{"compound": "reaction Ru(dmbd)(CO)3* + O* → Ru(dmbd)(CO)2* + CO2* on Ru(0001)", "system": "dmbd: 2,3-dimethylbutadiene", "method": "harmonic transition-state theory on r²SCAN+rVV10//rev-vdW-DF2", "remark": "the same calculation in rev-vdW-DF2 missed its lab check on barriers; a ligand is bound by another atom than usual; only an estimate, as no saddle converged", "log10 of the site-normalized forward rate constant in s⁻¹ at unit coverages, 200 °C": -7.9, "log10 of the site-normalized forward rate constant in s⁻¹ at unit coverages, 300 °C": -4.1, "log10 of the site-normalized forward rate constant in s⁻¹ at unit coverages, 400 °C": -1.4}
{"compound": "amorphous HfO2 with 6.7 F per nm²", "system": "ligand transfer F* + SnCl4 → Cl* + SnFCl3, which hands Cl to a top Hf atom (originally bonded to 5 F and 1 O), 1.19 nm² cell", "method": "transition-state theory on RPBE//r²SCAN+rVV10", "remark": "r2SCAN+rVV10 missed its lab check on barriers; a higher saddle may lie on the way; a lower path may exist; one patch of a glass that a learned potential made; the barrier may be largely the molecule's release from another site; the products lie above the transition state; the surface is metastable, as it has a lower form", "log10 of the rate in s⁻¹ at which a free site reacts over the barrier with the gas at 1 Torr, 150 °C": -14.9, "log10 of the rate in s⁻¹ at which a free site reacts over the barrier with the gas at 1 Torr, 250 °C": -12.1, "log10 of the rate in s⁻¹ at which a free site reacts over the barrier with the gas at 1 Torr, 350 °C": -10.2}